compound  space group  case  functional  result
ε-bismuth trioxide  -  -3.6% equibiaxial strain in (001), other strain components zero  PBEsol  directional harmonic mean hole mass ⟨1/m_h*⟩⁻¹ 0.693 mₑ; strain energy E_s 17.11 meV atom⁻¹; average in-plane stress (σ_xx + σ_yy)/2 (tensile > 0) -4.341 GPa
WCo2Ni  P4/mmm, No. 123  -  WC  mean Fermi velocity ⟨v_F⟩ 2.371 10⁵ m/s